Calculated properties

When AsTe3 (C2/m) (no spin) is calculated with r2SCAN+rVV10, the ΔHf is 0.0 eV per atom.
When B2 CsBr is calculated with r2SCAN+rVV10, the ΔHf is -2.1 eV per atom. Experiment gives CsBr (Pm-3m) a formation enthalpy of -395 kJ/mol, or -2.047 eV/atom (298 K).
When homoepitaxial growth of Rh on Rh(100) at 500 K with a flux of 0.02 ML s⁻¹ is calculated with PBE barriers and bonds in kinetic Monte Carlo, the base-10 logarithm of the areal density of islands in cm⁻² is 12.73 and the exposed seed area fraction after 1 ML of deposition is 11.6 %.
When a crystal of WS2 with niobium doping of 10^20.65 per cm³, thermally annealed at 775 °C following 1100 °C growth at anion share 0.8 under hydrogen at 10^−3 bar is calculated with HSE06 defect energies with mass action (remark: hydrogen from H2 or its compound with the anion, whichever gives it the lower chemical potential), the log₁₀ of the hole density in cm⁻³ is 20.65, the log10 dopant solubility [cm^-3] is 20.66 and the supersaturation (μ − μ_sat) is -0.00481 eV.
When the (111) face of damiaoite (PtIn2) is calculated with PET-MAD, on a structure that it relaxed and DFT didn't, the hydrogen adatom adsorption energy Ead predicted by an ML potential on its own relaxed structure is -0.14 eV, the CO adsorption energy from relaxation with a machine-learned potential is -0.71 eV and the difference in adsorption energies (H minus CO) from geometry optimisation with a machine-learned force field is 0.57 eV.
We ran r2SCAN on In2Ti2O7 (Fd-3m) and found that its crystallographic density Dx is 5.91 g/cc, its decomposition energy ΔEd (compound minus competing phases) is 111 meV atom⁻¹ and its cohesive energy of the solid is 5.64 eV per atom.
When GaP grown at 800 °C (anion share 0.7) with Zn at a doping level of 10^17.05 cm⁻³ is calculated with our DFT code (r2SCAN), the log₁₀ of the hole density in cm⁻³ is 17.02, the log10 dopant solubility [cm^-3] is 19.85 and the supersaturation (μ − μ_sat) is -1.16 eV.
We ran VASP (PBEsol with hybrid band edges) on GaAs grown at 800 °C (anion share 0.9) with Mg at a doping level of 10^17.2 cm⁻³ and found that its log₁₀ of the hole density in cm⁻³ is 17.10, its log10 of the compensating charge concentration in cm⁻³ is 16.37 and its supersaturation (μ − μ_sat) is -0.700 eV.
When a TbNi3CuSn(0001) slab (R3m, #160) is calculated with RPBE (remark: on the Ni side of (0001), nearest to Ni), the Ea(CO(g) dissociative adsorption, RPBE) is 0.81 eV, the activation barrier Ea for CO(ads) dissociation calculated with the RPBE functional is 2.50 eV, the DFT-RPBE transition state energy for dissociative chemisorption of CO is 0.81 eV and the dissociative chemisorption energy of CO with fragments on neighbouring sites at the RPBE level is 0.72 eV.
We ran VASP (PBEsol with hybrid band edges) on SnSe grown at 400 °C (anion share 1) with Na at a doping level of 10^18.2 cm⁻³ (remark: in holes, at the solubility limit) and found that its log₁₀(doping limit/cm⁻³) is 19.78.
When a CeNi2Si2(112) slab (I4/mmm, #139) is calculated with r2SCAN, the work function Φ is 4.0 eV.
When Rb2CdHfO4 (P2/m) is calculated with r2SCAN, the magnetic moment per atom is 0.0 μ_B/atom.